The etch step (*O)SiF3 + SF4(g) → *OSF3 + SiF4(g) (SF4 breaking the last Si-O back bond; once the site has reacted with 2 HF) on a-SiO2 surface with OH coverage of 4.1 nm⁻² (at the Si that starts bonded to F at 1.56, F at 1.57, F at 1.57 and O at 1.60 Å, whose 1.60 Å bond breaks, 1.45 nm² cell) was studied in r2SCAN+rVV10 (remark: one patch of a glass that a learned potential made; one site of one small amorphous model; the surface is metastable, as it has a lower form), where its r(O–S) (newly formed bond, product) equals 1.67 Å.